Computed values

Crystal; Symmetry; Theory; Calculated largest energy gap near the Fermi level [eV]; Calculated ε(lowest unoccupied) − ε(highest occupied) [eV]; expt.
4H-carborundum; No. 186; HSE06; 3.148; 3.148; band gap = 3.28 eV (4H, p-type)